Calculated properties

compound & symmetry & theory & result \\
\hline
TbCuSO$_{7}$H$_{3}$ & Pnma & r2SCAN+U & opposite-spin valence band edge below the VBM 0.52 eV; energy of the other spin channel's band edge above the conduction band minimum 2.36 eV \\
InAu$_{2}$Ag$_{4}$ & C2/m & r²SCAN & Ag-4d N(E$_{F}$) per eV per Ag atom 0.047; Au-5d N(E$_{F}$) per eV per Au atom 0.072; In-5s N(E$_{F}$) per eV per In atom 0.11; In-5p N(E$_{F}$) per eV per In atom 0.66 \\
ScHo$_{2}$Tl$_{3}$Se$_{6}$ & C2/m & r2SCAN+rVV10 & electron band mass 0.98 m0 \\
SnTi$_{3}$N$_{2}$ & P6$_{3}$/mmc & r²SCAN & mean atomic volume 13 Å³/atom \\
Zr$_{2}$N$_{2}$Te & Immm & r²SCAN & single-crystal elastic constant C11 228 GPa; single-crystal elastic constant C12 86.6 GPa; single-crystal elastic constant C13 70.7 GPa; single-crystal elastic constant C22 213 GPa; single-crystal elastic constant C23 66.0 GPa; single-crystal elastic constant C33 175 GPa \\
NpCuLiTe$_{3}$ & Pmma & r2SCAN+rVV10 & mean atomic volume 28 Å³/atom \\
Ca2TaPt3Si4 & P-4m2 & r²SCAN & unscreened free-carrier plasma energy ħω_p 3.55 eV; minimum unscreened plasma energy over polarizations 1.34 eV; lowest-energy plasmon 17.60 eV; plasmonic figure of merit −ε′/ε″ at 633 nm 0.04; solar absorptivity of the opaque material 43 %; VLT (10 nm film) 24 % \\
AlZnON & Pmc2$_{1}$ & r²SCAN & NN Al–N separation 1.84 angstrom; NN Al–O separation 1.87 angstrom; NN Zn–N separation 1.94 angstrom \\
ReMgSr$_{2}$O$_{6}$ & C2/m & r²SCAN & Bader partial charge averaged over Sr sites 1.64 e; Bader partial charge averaged over Mg sites 1.76 e; Bader partial charge averaged over Re sites 2.83 e; Bader partial charge averaged over O sites -1.31 e \\
Zn$_{5}$Cu$_{6}$ & Immm & r²SCAN & volume-normalized absorption cross section of a small nanosphere in water (400–700 nm) 20 μm²/μm³; volume-normalized absorption cross section of a small nanosphere in water (700–1350 nm) 2.0 μm²/μm³ \\
TlHSeO$_{4}$ & P2$_{1}$/m & r²SCAN & NN H–O separation 1.21 angstrom; NN Se–O separation 1.61 angstrom; NN Tl–O separation 2.78 angstrom \\
MgCs$_{2}$Te$_{2}$ & Ibam & r2SCAN+rVV10 & ΔE(VB1–VB2) 0.14 eV \\
Zr$_{2}$MgSc$_{2}$ & P$\bar{3}$m1 & r²SCAN & logarithmic derivative of the magnetic moment with respect to volume 1.47; bulk modulus −V(∂P/∂V) 64.1 GPa \\
Ru$_{2}$RhO$_{6}$ & P321 & HSE & theoretical lowest direct bandgap 0.68 eV \\
Sn$_{2}$CaGeTe$_{4}$ & P2/m & r2SCAN+rVV10 & magnitude of the Ge quadrupole coupling constant 5.63 MHz; highest ν$_{NQR}$(Ge) 0.930 MHz \\
Ag3ThBr8 & R-3m & HSE & theoretical bandgap E$_{g}$ for a single spin orientation 4.31 eV \\